At the transition-state theory on optB88-vdW//r2SCAN+rVV10 level, the reaction BuSH → SBu* + H* (by S-H scission, opening one of the surface's Si-O bonds; BuSH = butanethiol) on (101) surface of α-cristobalite SiO<sub>2</sub> at a coverage of 4.9 NH<sub>2</sub> nm⁻² (1.63 nm² cell, gas at 10 Pa) (remark: r2SCAN+rVV10 missed its lab check on sticking probabilities; the slab has a lower form; the surface is metastable, as it has a lower form; with estimated vibrations) shows a base-10 logarithm of the unimolecular rate constant from the adsorbed state in s⁻¹ at 250 °C of -8.6.